Simulation summary

With r²SCAN, we obtain for the RbSO2F (11-1) surface (space group P2_1/m, monoclinic) (terminated by O over SF) a tensile surface stress averaged over directions of 0.2 N/m.

Calculations on a random alloy of Zn(Al<sub>0.125</sub>Ga<sub>0.875</sub>)<sub>2</sub>O<sub>4</sub> (space group Fd-3m, No. 227) with HSE06 yield a theoretical band gap of 4.55 eV.